First-principles data

formula  space group  theory  energy gap Eg from HSE06 with spin-orbit interaction [eV]  signed inversion gap at the HSE06 level (positive if normal, negative if inverted) [eV]
GaHg2AgSe4  I-42m  HSE06 with spin-orbit coupling  0.51  0.51